compound	symmetry	case	theory	remark	result
MgZr4Co5	P4/mmm, #123	-	DFT (LDA)	doubtful	volume 14.6 A^3/atom
Re2SSeTe2	P3m1, #156	lattice parameters set to W2SSeTe2 values	r2SCAN+rVV10	-	mean NN distance 2.567 Å; ⟨d_NN⟩ (Re site, 6-fold coordination) 2.579 Å